At the revPBE level, tetragonal Na4 O4 Ru1 [I4/m] (remark: doubtful: it includes the strain energy of another functional's geometry) shows a ΔHf of -1.19 eV per atom.

At the SevenNet-l3i5 (machine-learned potential) level, LuPt4P2 [P42/mnm] shows a ΔHf of -0.76 eV per atom.

At the GGA-PBEsol level, cubic C1 Cd3 Ga1 [Pm-3m] shows a ΔHf of 0.78 eV per atom.

According to PBE+U, orthorhombic Bi1 Co4 K1 O7 [Cmc2_1] has a ΔHf of -1.46 eV per atom.

At the MACE-MPA-0 (machine-learned potential) level, rhombohedral Cr2 Se3 [R-3] shows a ΔHf of -0.52 eV per atom. In the lab, Cr2 Se3 (phase not stated) shows a formation enthalpy of -268 kJ/mol (derived from transport rate data, chemical transport rates).

At the LAK level, orthorhombic K1 La1 O6 Ti2 [Amm2] (remark: doubtful: it includes the strain energy of another functional's geometry) shows a ΔHf of -3.43 eV per atom.

At the SevenNet-l3i5 (machine-learned potential) level, cubic As1 Na3 S4 [P-43m] shows a ΔHf of -0.74 eV per atom.

According to r2SCAN meta-GGA, tetragonal Co1 Ga8 Lu2 [P4/mmm] has a ΔHf of -0.47 eV per atom.

At the PBE+D3(BJ) level, In4Te5S [Cm] (remark: doubtful: it includes the strain energy of another functional's geometry) shows a ΔHf of -0.28 eV per atom.

At the r2SCAN meta-GGA level, tetragonal ordered Zr0.5Hf0.5Se2 [P4/mmm] (remark: doubtful: it includes the strain energy of another functional's geometry) shows a ΔHf of -1.16 eV per atom.

According to r2SCAN meta-GGA, rhombohedral Pb4 Se7 Sn3 [R-3m] (R-3m order with 14% unlike pairs) (remark: doubtful: it includes the strain energy of another functional's geometry) has a ΔHf of -0.56 eV per atom.

At the MACE-MPA-0 (machine-learned potential) level, rhombohedral Al4 As3 Ga3 P4 [R3m] shows a ΔHf of -0.49 eV per atom.

According to GGA-PBE, hexagonal Co1 Ru1 Sn2 [P6/mmm] (remark: doubtful: it includes the strain energy of another functional's geometry) has a ΔHf of 0.02 eV per atom.

According to GGA-PBE, Cr3Mn3P2 [C2] has a ΔHf of -0.37 eV per atom.

At the PBE+D3(BJ) level, hexagonal Nb1 Se4 W1 [P-6m2] shows a ΔHf of -0.69 eV per atom.

At the GGA-PBEsol level, tetragonal Br6 Cs1 K1 Sn2 [P4/mmm] shows a ΔHf of -1.29 eV per atom.

According to PET-MAD-S 1.6+D3(BJ) (machine-learned potential), hexagonal ordered GaSe0.75S0.25 [P-6m2] has a ΔHf of -0.72 eV per atom.

At the revPBE level, orthorhombic Cd1 Fe1 Ni1 Zn1 [Pmm2] (remark: doubtful: it includes the strain energy of another functional's geometry) shows a ΔHf of 0.13 eV per atom.

At the GGA-PBEsol level, orthorhombic Bi1 F4 K1 [Cmmm] shows a ΔHf of -2.50 eV per atom.

According to PET-OMat-S (machine-learned potential), monoclinic Pd1 Si4 Ti2 Zr1 [Pm] has a ΔHf of -0.62 eV per atom.

According to RPBE, trigonal Mo1 Se1 Te1 [P-3m1] (remark: doubtful: it includes the strain energy of another functional's geometry) has a ΔHf of -0.36 eV per atom.

At the PET-OMAD-S (machine-learned potential) level, SnHgSe2 [P-4m2] shows a ΔHf of -0.15 eV per atom.

According to MACE-MPA-0 (machine-learned potential), Mn5Si3-type Zr5Si3 [P63/mcm] has a ΔHf of -0.81 eV per atom. As measured, it has a formation enthalpy of -138 kcal/mol (298 K).

At the r2SCAN meta-GGA level, Li2ZnSnS4 [I-4] shows a ΔHf of -1.07 eV per atom.